Computed values

Within DFT (r2SCAN), Cu on Al's site at the Al core of the 90° Shockley partial in AlAs in F-43m (Burgers vector 1/6⟨112⟩, line along ⟨110⟩, glide plane (111), core structure: glide set, with the double-period reconstruction, one defect per 16.1 Å of line) is found to have a shortest interatomic distance from Cu in the bulk crystal (charge state -1) of 2.40 Å, a net charge on the copper atom from Löwdin population analysis, for the bulk defect with total charge -1 of 0.82 e and a Hirshfeld-projected atomic moment of copper in the bulk for defect charge -1 of 0.30 μB.